Compound	Space group	Functional	Bulk modulus [GPa]
La3Rh2In3	C2/m	r2SCAN	65